Calculated properties

With r²SCAN+rVV10, we obtain for BCl4Tl [P-421c, No. 114] an electron density of states mass of 2.5 m_e, an effective density of conduction states at 300 K of 1e+20 per cm³, a distance to the next conduction band of 0.00 eV, a hole mass of 1.7 m_e, a hole density of states mass of 4.9 m_e and an effective density of valence states at 300 K of 2.7e+20 per cm³.

With r²SCAN, we obtain for Pd5Ti6Zn [Cmmm, No. 65] an energy of formation of -0.49 eV per atom.

Calculations on As7Co12La2 [P-6, No. 174] with r²SCAN yield a net moment of 0.53 μB per atom.

Calculations on GeMgSc [P-62m, No. 189] with r²SCAN yield a site moments (Sc) of 0.44 μB and a site moments (Mg) of 0.06 μB.